We ran DFT-PBEsol on HfSiC2 (P63mc) and found that its calculated band gap is 1.01 eV.

When Pb₂SeTe (Pmn2₁) is calculated with r2SCAN+rVV10, the density is 8.066 g/cm³, the mean distance to the nearest neighbour is 3.065 Å, the lattice constant a is 4.473 Å, the lattice constant b is 12.65 Å, the lattice constant c is 4.517 Å and the mean distance from the Pb site to its 3 nearest neighbours is 3.079 Å.